Computed values

r2SCAN+rVV10 run on Au2Tl2I3Br5 in P1, +3% biaxial strain in the (001) plane finished: longest Tl–neighbour distance in the first coordination sphere = 4.266 angstrom, strain perpendicular to the (001) plane = -2.113 %
DFT (r2SCAN) run on Na2LiTlI4 in No. 65, +0.5% isotropic strain within the (010) plane finished: longest Tl–neighbour distance in the first coordination sphere = 3.469 angstrom, strain perpendicular to the (010) plane = -0.292 %
rVV10 run on ordered TlI0.5Cl0.5 in No. 38, -0.5% isotropic strain within the (001) plane (remark: doubtful) finished: longest Tl–neighbour distance in the first coordination sphere = 3.794 angstrom